Simulation summary

SOGGA predicts that a Zn-on-Ga substitution (next to 4 Cu, 4 Ga and 2 Pd) in Cu3 Ga8 Pd2 [Cmmm, No. 65] (1 out of 16) has a density of states N(E) averaged over approximately E_F ± 0.4 eV of 0.314 states/eV per atom.
HSE06 gives Li2 N2 U1 [P-3m1, No. 164] a density of states N(E) averaged over approximately E_F ± 0.4 eV of 0.007 states/eV per atom and a highest spin moment of any atom of 1.613 Bohr magnetons.
r2SCAN gives Al2 In6 N5 P3 [P1, No. 1] a density of states N(E) averaged over approximately E_F ± 0.4 eV of 0.028 states/eV per atom.
PBEsol predicts that C3 Nb3 Zr1 [R3m, No. 160] has a density of states N(E) averaged over approximately E_F ± 0.4 eV of 0.540 states/eV per atom.
MS1 predicts that an Ag-on-Au substitution in Au2 Ba1 Y1 [P4/mmm, No. 123] (1 out of 16) has a density of states N(E) averaged over approximately E_F ± 0.4 eV of 0.733 states/eV per atom.
WC gives Ge2 La2 Pd1 [C2/m, No. 12] a density of states N(E) averaged over approximately E_F ± 0.4 eV of 0.642 states/eV per atom.
HSE06 gives Ga3B5N4As4 [Cm] (remark: doubtful) a density of states N(E) averaged over approximately E_F ± 0.4 eV of 0.092 states/eV per atom.
HSE06 gives a neutral missing Pd atom in N1 Pd1 Ti2 [R-3m, No. 166] (28-atom simulation cell) (remark: doubtful: the average over energy may be far from the value at the Fermi level itself, and can even change the other way) a density of states N(E) averaged over approximately E_F ± 0.4 eV of 0.493 states/eV per atom.
PBEsol gives a neutral missing Mg atom (13-fold site) in Au2 Mg4 Zn1 [R-3m, No. 166] (28-atom simulation cell) a density of states N(E) averaged over approximately E_F ± 0.4 eV of 0.342 states/eV per atom.
HSE06 gives a Pd-on-Au substitution in Au1 Cu1 Zr1 [P-6m2, No. 187] (x_Pd = 6.25%) a density of states N(E) averaged over approximately E_F ± 0.4 eV of 0.539 states/eV per atom.
r2SCAN gives Al2 Fe1 Mn1 Rh2 Ti2 [P-4m2, No. 115] a density of states N(E) averaged over approximately E_F ± 0.4 eV of 0.447 states/eV per atom, a spin polarisation near the Fermi level of -79.49 % and a highest spin moment of any atom of 1.437 Bohr magnetons.
rev-vdW-DF2 predicts that Cl substituting for S (site 2 of 5) in Nb2W2S5Se3 [Pm] (1 in 10) has a density of states N(E) averaged over approximately E_F ± 0.4 eV of 0.427 states/eV per atom.
r2SCAN predicts that a F-on-O substitution (next to 1 Ti and 2 V) in O4 Ti1 V1 [I41md, No. 109] (1 out of 24) has a density of states N(E) averaged over approximately E_F ± 0.4 eV of 0.206 states/eV per atom, a spin polarisation near the Fermi level of 99.20 %, a total spin magnetic moment of the cell of 7 Bohr magnetons and a highest spin moment of any atom of 1.167 Bohr magnetons.
PBEsol predicts that an Au-on-Zn substitution in La13 Zn2 [P-1, No. 2] (1 out of 4) has a density of states N(E) averaged over approximately E_F ± 0.4 eV of 1.370 states/eV per atom.
TM predicts that a Cd-on-In substitution (site 1 of 2) in In3 Te4 [R-3m, No. 166] (1 out of 12) (remark: doubtful) has a density of states N(E) averaged over approximately E_F ± 0.4 eV of 0.233 states/eV per atom.
optB88-vdW predicts that a Sb-on-Si substitution (site 3 of 5) in Ge1 Si5 Sn6 [Pm, No. 6] (1 out of 10) has a density of states N(E) averaged over approximately E_F ± 0.4 eV of 0.169 states/eV per atom.
optB88-vdW gives a neutral N vacancy (site 2 of 2) in In6N2P3Sb [Pm] (24-atom cell) a density of states N(E) averaged over approximately E_F ± 0.4 eV of 0.183 states/eV per atom.
r2SCAN+SOC gives a Ba-on-Sr substitution (18-fold site) in Al8 In1 Sr5 [R-3m, No. 166] (1 out of 20) a density of states N(E) averaged over approximately E_F ± 0.4 eV of 0.420 states/eV per atom.
r2SCAN+SOC gives a Sc-on-Al substitution (3-fold site) in Al2 Ga2 N3 P1 [R3m, No. 160] (1 out of 8) a density of states N(E) averaged over approximately E_F ± 0.4 eV of 0.079 states/eV per atom.
r2SCAN predicts that a neutral missing B atom (site 2 of 3) in CrB2 (chromium diboride) [P63/mmc, No. 194] (48-atom simulation cell) has a density of states N(E) averaged over approximately E_F ± 0.4 eV of 0.393 states/eV per atom.
r2SCAN predicts that Fe2 Mn1 Ni1 Pt2 [P4/mmm, No. 123] (remark: not the ground state) has a density of states N(E) averaged over approximately E_F ± 0.4 eV of 0.600 states/eV per atom, a spin polarisation near the Fermi level of -53.56 % and a highest spin moment of any atom of 3.874 Bohr magnetons.
vdW-DF3-opt2 gives neutral interstitial H in Sc2 Se1 [P-3m1, No. 164] (27-atom simulation cell) a density of states N(E) averaged over approximately E_F ± 0.4 eV of 1.082 states/eV per atom.
PBEsol predicts that a neutral Sr self-interstitial in Ga2 Ge1 Sr2 [C2/m, No. 12] (30-atom simulation cell) has a density of states N(E) averaged over approximately E_F ± 0.4 eV of 0.384 states/eV per atom.
PBEsol predicts that neutral interstitial H in Cu1 Ti3 Zn2 [P4/mmm, No. 123] (24-atom simulation cell) has a density of states N(E) averaged over approximately E_F ± 0.4 eV of 1.038 states/eV per atom.